Computed values

When La4Ni2Zn2BC in I4/mmm is calculated with MACE-MPA-0 (machine-learned potential) (remark: without LO-TO splitting), the maximum zone-center phonon frequency (no LO-TO splitting) is 714 cm^-1. We ran GGA-PBEsol on SrMg5Sb4 in P-3m1 and found that its calculated smallest direct gap is 1.207 eV.